First-principles data

With PBEsol ΔSCF on r2SCAN+rVV10 geometries, we obtain for a C atom (in C8H10O2Ru; bonded to 2 H, C and Ru; one of 2 alike) of the adsorbed product of the step Ru(dmbd)(CO)3 → Ru(dmbd)(CO)2* + CO* (dmbd = 2,3-dimethylbutadiene) on uncovered (111) face of rhodium (coverage 1.01 per nm²) (remark: not checked against measurements; the product may have lower forms; a charge-transfer final state, so the main line may lie higher) a core-level C 1s binding-energy shift (relative to C bonded to 2 H, C and Ru in gaseous Ru(dmbd)(CO)3, after adding the adsorbate-free surface's work function) of -1.27 eV.

With r2SCAN with semicore states, we obtain for an O atom (bonded to 1 Ga and 3 Zn at 1.91 to 2.07 Å) in amorphous In-Ga-Zn oxide (In:Ga:Zn = 1:3:6) (defect-free, quenched sample 2) (remark: such values missed their lab check; a learned potential made the glass) a quadrupole coupling C_Q of ¹⁷O of -2.60 MHz.

With r2SCAN on r2SCAN+rVV10 geometries, we obtain for substitutional N_O defect at the (010) 180° domain wall of Pca2_1 ZrO2 (with the tetragonal pattern reversed and the polar layers in register, which is locally Pbca, charge -1, defect at (0.25, 0.75, 0.25) of the non-polar parent's cell, 3-fold O site, one defect per 54 Å² of wall, wall moving with oxygen crossing the cation plane) (remark: not checked against measurements; uncorrected for its images' field, which can attract the wall) a barrier for the wall to step through the defect (easier direction) of 0.655 eV, a barrier for the wall to step through the defect (harder direction) of 0.709 eV, a highest overall climb for the wall to pass the defect (easier direction) of 0.745 eV and a highest overall climb for the wall to pass the defect (harder direction) of 0.762 eV.

Calculations on dissociative ionization of gas-phase AuBr2 by electron impact to give AuBr⁺ + Br + 2e⁻ with r2SCAN-D4//ωB97X-D3(BJ) (remark: not checked against measurements) yield a thermochemical threshold energy at 0 K of 12.46 eV.

With CCSD(T)//ωB97X-D3(BJ), we obtain for the gas-phase dissociative ionization e⁻ + AsHEt → AsH + C2H5⁺ + 2 e⁻ (remark: not checked against measurements) a thermochemical threshold energy at 0 K of 10.42 eV.

Calculations on a single Si atom adsorbed on a suspended 2H-MoSe2 monolayer with HSE06 (remark: the same atoms are lower as another defect; such sites, shapes and spins missed their lab check) yield a net spin moment (charge -1) of 1 μB, a distance from the Si atom to its nearest neighbour, Se (charge -1) of 2.39 Å, a height of the Si atom above the sheet's outer atomic plane (charge -1) of 1.87 Å and a Bader charge of the Si atom (charge -1) of 0.51 e.

With LAK on r2SCAN geometries, we obtain for Al-doped InGaZnO4 (R3m, 11.1% of In sites substituted, 1.4×10²¹ cm⁻³) (crystal with Ga and Zn in separate layers, periodic array of neutral dopants, at the undoped r2SCAN lattice, no spin-orbit coupling) (remark: not checked against measurements) a shift of the valence band edge on doping (aligned at the host's cores) of 0.013 eV, a spectral weight kept by the valence band edge of 98 %, a share of the valence band edge on Al of 0.0 %, a shift of the conduction band edge on doping (aligned at the host's cores) of 0.015 eV, a spectral weight kept by the conduction band edge of 100 % and a share of the conduction band edge on Al of 1.1 %.

Calculations on a Si atom (bonded to 3 H and N; one of 3 alike) of intact adsorbed trisilylamine on Ir(111), with a quarter layer of O in fcc hollows (2×2) (coverage 0.98 per nm²) with r2SCAN ΔSCF on r2SCAN+rVV10 geometries (remark: not checked against measurements; at best metastable, as a reacted form is lower) yield a core-level Si 2p3/2 binding-energy shift (relative to Si bonded to 3 H and N in gaseous SiH3(NSi2H6), after adding the adsorbate-free surface's work function) of -0.88 eV, an initial-state part of the Si 2p3/2 shift (relative to Si bonded to 3 H and N in gaseous SiH3(NSi2H6), after adding the adsorbate-free surface's work function) of 1.23 eV and a final-state (screening) part of the Si 2p3/2 shift (relative to Si bonded to 3 H and N in gaseous SiH3(NSi2H6), after adding the adsorbate-free surface's work function) of -2.11 eV.

With B3LYP-D4/C-PCM, we obtain for the second TS in the aqueous Ge-O bond-breaking reaction between H3PO4 and the Ge(OH)F2-OGe(OH)3 cluster model of GeO2 (3 further explicit waters, etchant at 1 mol/L, associative path; at this point: Ge-O forms) a Ge-O distance (bond to the leaving group) of 1.808 Å, a magnitude of the imaginary frequency of 66 cm-1, a Ge-O distance (forming bond) of 2.841 Å and an angle between the forming bond and the bond to the leaving group of 75 degrees.

Calculations on the reaction Si-N + NH3 → Si-NH2 + H-N of one molecule with one Si-N bond in glassy Hf2Si2O5N2 (at one 1.7 Å bond picked as typical, with the attacked Si bonded to 2 O and 2 N, and the leaving N to 3 Si at angles of 122° and 123° to the bond) with transition-state theory on r2SCAN+rVV10 (remark: not checked against measurements; a learned potential made the glass; other bonds change too; the search is unsure in glasses with a metal; rough, as the saddle's unstable mode wasn't resolved; the attacked bond doesn't fully break; a higher saddle may lie on the way; no tunnelling or back reaction) yield a log10 of the rate per bond in s⁻¹ (in equilibrium with the gas at 1 bar, 400 °C) of -14.5 and a log10 of the rate per bond in s⁻¹ (in equilibrium with the gas at 1 bar, 900 °C) of -4.0.

Calculations on CHC(C)O adsorbed on Mo(321) with rev-vdW-DF2 yield a net Bader charge on the adsorbate of -2.08 e, a work function change on adsorption (one adsorbate per 1.11 nm²) of 0.13 eV and a highest harmonic wavenumber of the adsorbate of 2929 cm-1.

Calculations on the gas-phase reaction BiCl2(NH2) → BiCl2 + NH2 with a collision-limit estimate on CCSD(T)//PBE0-D3(BJ) (remark: not checked against measurements) yield a log10 of an upper bound on the high-pressure rate constant in s⁻¹ (200 °C) of -8.1, a log10 of an upper bound on the high-pressure rate constant in s⁻¹ (300 °C) of -3.6 and a log10 of an upper bound on the high-pressure rate constant in s⁻¹ (400 °C) of -0.4.

With optB88-vdW//r2SCAN+rVV10, we obtain for the reaction MoCl5 → MoCl5* (between the inhibitors) at a full inhibitor layer of 1-hexene (bound by BuCHCH2 → C6H11* + ½ H2; 3.4 per nm²) on clean (110) facet of W (1.48 nm² cell) (remark: not checked against measurements; the adsorbed precursor is ionized, so this holds only at about one per cell; the inhibitors move aside, over an unknown barrier; the top may be a constrained point on the way into the layer) an activation barrier (from the adsorbed state) of 0.87 eV.

With rev-vdW-DF2, we obtain for CH3 on Ru(0001) with 5.9 preadsorbed I atoms per nm² (1.02 nm² cell) (remark: this method missed its lab check on clean surfaces) an adsorption energy (negative if bound) of -2.07 eV and a change in adsorption energy from the clean surface (positive if weaker) of 0.42 eV.

With ωB97M-V//ωB97X-D3(BJ), we obtain for gaseous Ru(allyl)(CO)⁻ (anion of: (allyl)(carbonyl)ruthenium) (remark: a ground state's spin is unsure) a ground-state spin multiplicity of 1.

With ωB97X-D3(BJ), we obtain for the gas-phase silylation reaction SiBr4 + SiH4 → SiH3SiBr3 + HBr a Si-Si distance (new bond in the first product) of 2.31 Å, a Si-Si Mayer bond order (new bond in the first product) of 0.94, a Hirshfeld charge on the Si at the reaction site in the first product of 0.19 e, a H-Br distance (new bond in the second product) of 1.42 Å and a H-Br Mayer bond order (new bond in the second product) of 0.99.